First-principles data

Formula & System & Theory & Remark & O 1s XPS binding energy shift (initial-state approximation) referenced to the mean of all O sites in the defect-free film [eV] & ΔEB(O 1s, initial state) with respect to the same site in the defect-free cell [eV] \\
\hline
reduced-density amorphous InGaZnO4 (ρ = 5.24 g cm⁻³) & O atom (bonded to 2 In and 1 Zn; 3.39 Å from the defect) at interstitial H (charge -1; as H on metal; nearest metals In at 1.8 Å, In at 1.9 Å, Zn at 2.8 Å, Zn at 3.0 Å and Zn at 3.3 Å) & r2SCAN meta-GGA & not checked against measurements; a learned potential made the glass; usually not the lowest form at this charge; includes a lasting rearrangement of the glass; without the cell's charged background, about 0.2 eV higher per unit of positive charge; with the core hole its sign may differ & -0.53 & 0.25 \\